We ran r2SCAN+rVV10 on a gain peak (mostly the symmetric C-H stretch of CH3 bonded to Si) in the infrared difference spectrum (after less before, reacting groups only, field normal to the surface, 20 cm-1 line width) of the step O-H* + SiMe3(OEt) → O-SiMe3* + EtOH on amorphous SiO2 with 4.1 OH/nm² (A_cell = 1.5 nm²) (remark: such values missed their lab check in r2SCAN+rVV10; one small patch, and a learned potential made the glass; the product may have lower forms) and found that its harmonic frequency ω is 3015 1/cm.